Simulation summary

crystal; symmetry; system; functional; density of states within about 0.4 eV of the Fermi energy [states/eV per atom]
CNbSiW; Pmm2; nitrogen atom occupying a carbon lattice site, dopant: N, 25%; PBE; 0.416